Simulation summary

Ba2Pt2I in P63/mmc, hexagonal
functional: LDA
volume per atom: 31.3 A^3/atom

Sc2Rh4PbBi in P4/mmm, tetragonal
functional: GGA-PBEsol
volume per atom: 16.9 A^3/atom